Formula & System & Method & Remark & Result \\
\hline
regular homopolar Ge-Ge bond near the GeO$_2$/Ge(001) interface & 1.1 Å into the Ge from interface 1, total charge 0, reaction: Ge-Ge + H2 → Ge-H + H-Ge & HISS & one path at one site in one model; not checked against measurements & reverse reaction barrier 1.84 eV \\
BN(C(CH$_3$)(NCH$_3$))(CH$_3$) surface species on ruthenium (0001) & - & r2SCAN+rVV10//rev-vdW-DF2 & the same calculation in rev-vdW-DF2 missed its lab check & formation energy referenced to gas-phase BH$_3$, NH$_3$, CH$_4$ and H$_2$ 1.05 eV \\
[Al(HP$_2$O$_7$)(OH)(H$_2$O)$_3$]- (solvent: water) & octahedral, singlet, ligand bound by 2 phosphoryl O, protonated at phosphoryl O; ligand, in any protonation state: pyrophosphate & ωB97M-V/SMD//B3LYP-D4 with no outer waters & - & ε$_{HOMO}$ -10.041 eV; LUMO energy level (E$_{LUMO}$, potentially a diffuse state) 0.545 eV; ΔE$_{solv}$ (continuum model) -518.3 kJ mol⁻¹; dipole moment in the center-of-mass frame 28.96 D \\
bare TiN(100) & Si atom (bonded to 3 C and Cl) of intact adsorbed SiMe3Cl, coverage 0.86 per nm² & r2SCAN on r2SCAN+rVV10 geometries & at best metastable, as a reacted form is lower; the hole is probably overscreened in this small cell & Bader atomic charge q(Si) in the core-hole final state, hole charge counted 1.74 e; Bader electrons gained by the adsorbate upon core-hole creation (overestimates the charge transfer) 0.77 \\
4-atom Co nanocluster on a single-layer 1T-HfS$_2$ nanosheet & minimum-energy configuration found, non-reacted with the surface & r2SCAN+rVV10 & this method missed its lab check; rests on an intact structure that is metastable against reacting with the surface; the flat form isn't level & binding energy of one atom to the rest of the adsorbed cluster, relative to an isolated adatom (positive if bound) 0.16 eV; energy required to break up into separate 2- and 2-atom clusters on the surface 0.58 eV \\
sinoite (Si$_2$N$_2$O) & Al-for-Si substitution paired with a H interstitial, charge 0, C1 symmetry, atom: the defect's H, with 1 N as neighbours & r²SCAN & - & Einstein wavenumber ν̃_E in the stiffest direction with the remaining atoms held fixed 3199 cm⁻¹; second-highest vibrational wavenumber from the single-atom partial Hessian (all other atoms frozen) 1132 cm⁻¹; Einstein wavenumber along the softest principal axis (all other atoms fixed) 959 cm⁻¹ \\
ionizing electron–Zn(OH)$_2$ collision producing Zn(OH) + OH⁺ + 2e in the gas phase & - & r2SCAN-D4//ωB97X-D3(BJ) & not checked against measurements & thermochemical threshold E$_{th}$(0 K) 17.08 eV \\
low-density non-crystalline InGaZnO$_4$ (mass density 5.53 g/cm³) & In atom (bonded to 6 O; 3.09 Å from the defect) at interstitial H (charge -1; as H on metal; nearest metals In at 2.0 Å, In at 2.0 Å, Zn at 2.4 Å, Zn at 2.9 Å and In at 3.1 Å) & r²SCAN & such values missed their lab check, which had only other elements; a learned potential made the glass; usually not the lowest form at this charge & ¹¹⁵In quadrupolar coupling constant C_Q -312 MHz; η (EFG) 0.65 \\
CuCl2(001) & ligand transfer Cl* + HCOOH → HCOO* + HCl, which hands HCOO to a top Cu atom (originally bonded to 4 Cl), 1.67 nm² cell & transition-state theory on rev-vdW-DF2//r2SCAN+rVV10 & r2SCAN+rVV10 missed its lab check on barriers; a lower magnetic state may exist; its electronic state is in doubt; the saddle may be that of another motion & log10 of the rate per vacant site in s⁻¹ for barrier crossing from the gas phase, 1 Torr and 150 °C -17.0; log10 of the rate per vacant site in s⁻¹ for barrier crossing from the gas phase, 1 Torr and 250 °C -13.4; log10 of the rate per vacant site in s⁻¹ for barrier crossing from the gas phase, 1 Torr and 350 °C -11.0; log10 k (k in s⁻¹) at 150 °C, starting from the adsorbed state -8.9; log10 k (k in s⁻¹) at 250 °C, starting from the adsorbed state -5.0; log10 k (k in s⁻¹) at 350 °C, starting from the adsorbed state -2.4 \\
one added water molecule (whole or as two hydroxyls) in amorphous Ga-Zn oxide (Ga:Zn = 1:1) & at a site beside a void where it rests at charge 0 as two hydroxyls, with O bonded to Ga at 2.01 Å, Zn at 2.10 Å, Ga at 2.14 Å, and O bonded to Ga at 2.01 Å, Zn at 2.04 Å & DD-PBE0 & a learned potential made the glass; not checked against measurements, and a related check on crystals missed; one site in one model & relative energy of the two-OH form (intact molecule taken as zero) -0.19 eV \\
pair of C40-VSi$_2$(0001) leads joined through 7 × 10¹⁴ atoms cm⁻² of chlorine & stacking from bottom to top, close-packed rows parallel & r²SCAN & an idealized interface & Bader charge of interlayer Cl, averaged over atoms -0.71 e; min. Cl-Si interatomic distance, d$_{min}$ 2.19 angstrom; min. Cl-V interatomic distance, d$_{min}$ 2.41 angstrom \\
gaseous SnH3 & name: tin trihydride & ωB97X-D3(BJ) & - & zero-point energy 0.491 eV \\
a 5-layer stack of BN in Ab Ca Bc Cb Ba stacking & sites lettered from the bottom, anions in capitals & r2SCAN+rVV10 & not checked against measurements & binding energy per pair of adjacent layers 21.49 meV/Å²; electrostatic potential jump from the vacuum below to the vacuum above -124.2 mV; OOP 2D polarization (positive when pointing up) -1.100 pC/m \\
NO on the mixed aluminum/rhodium-terminated RhAl (110) surface & - & rev-vdW-DF2 & - & ΔZPE_ads 0.06 eV; net atoms-in-molecules (AIM) charge of the adsorbate -0.45 e; ΔWF on adsorption, 1.01 nm² per adsorbate 0.12 eV; highest adsorbate normal-mode frequency (harmonic approximation) 1575 cm⁻¹ \\
pristine Mo(110) & reaction Ru(tmm)(CO)3 → C7H5O3Ru* + H* (by C-H scission; Ru(tmm)(CO)3 = tricarbonyl(trimethylenemethane)ruthenium) at a full inhibitor layer of 3-hexyne (bound by hexyne → C6H9* + ½ H2; 3.3 per nm²), cell footprint 1.54 nm² & r2SCAN+rVV10 & - & d(C–H) of the reacting pair at the TS 1.54 angstrom; d(H–Mo) of the reacting pair at the TS 1.78 angstrom; d(C–Mo) of the reacting pair at the TS 2.28 angstrom \\
clean (001) surface of monoclinic HfO$_2$ & ordered monolayer of the carboxylic acid C12H24O2 (R-COOH → RCOO* + H*, R = undecyl, H* on a surface anion), grafting density 3.79 molecules/nm², 1 per simulation cell & BEEF-vdW on rev-vdW-DF2 geometries & not checked against measurements; includes a rearrangement of the surface & energy change per molecule on reaction of the gas with the uncoated surface (negative if energy is released) -2.43 eV \\